Computed values

GeSi5 (No. 2), substitutional Al on the Ge site, substituted fraction x = 1/4 by GGA-PBE -> unit-cell edge length a 3.895 Å, lattice constant b 6.779 Å, c lattice constant 10.36 Å, doped-site bond distance d_avg, averaged over the 4 nearest neighbours 2.445 Å, per-atom volume change ΔV/V_0 0.485 %
Nb-Co-Pb compound NbCoPb (No. 44), at a (110) biaxial strain of +3% by GGA-PBEsol -> unit-cell edge length a 4.106 Å, lattice constant b 4.353 Å, c lattice constant 6.157 Å